Simulation summary

The reaction Se-Se + HF → Se-F + H-Se of one molecule with one Se-Se bond in amorphous-phase As2Se3 (at one 2.33 Å bond picked as typical, with the attacked Se bonded to 1 Se and 1 As, and the leaving Se to 1 Se and 1 As at an angle of 103° to the bond, at the transition state) was studied in r2SCAN+rVV10 (remark: a learned potential made the glass; the highest of 2 saddles), where its Bader effective charge of the Se being attacked equals 0.07 e, its net Bader charge on the departing Se equals -0.08 e, its Bader charge of the fluorine from the molecule equals -0.69 e and its Bader charge on the transferred H atom equals -0.01 e.